Computed values

[r2SCAN meta-GGA] amorphous InGaZnO4 of low density (5.53 g/cm³), O atom (neighbours Ga at 1.87 Å (which has 4 O), Zn at 1.96 Å (4 O), Zn at 2.02 Å (4 O), Zn at 2.07 Å (4 O)), defect-free, quenched sample 7 (remark: not checked against measurements; a learned potential made the glass): initial-state O 1s core-level binding energy shift relative to the O average in the defect-free film = 0.57 eV